* InYSe2 (#166): an optimally tuned hybrid (PBE-based) tuned percentage of short-range HF exchange 29.6 %, spread of the Wannier function used for tuning 2.83 Å²